Calculated properties

We ran DD-r2SCAN on the Ge(Si)-Al(Si) complex in α-quartz O2Si in P3221 (net spin 2 μB at charge +1 and 1 μB at charge 0, in a metastable form at charge +1) (remark: the pair isn't bound at some charges) and found that its configuration-coordinate difference ΔQ between the q = +1 and q = 0 equilibrium geometries is 2.44 amu^½ Å and its largest atomic displacement between the +1 and 0 charge states is 0.18 Å.

When the Zn(Si) defect in 4H-CSi in P63mc (on the hexagonal site of Si, net spin 1 μB at charge -1 and 0 μB at charge -2) is calculated with HISS, the configuration-coordinate difference ΔQ between the q = -1 and q = -2 equilibrium geometries is 1.24 amu^½ Å and the largest atomic displacement between the -1 and -2 charge states is 0.12 Å.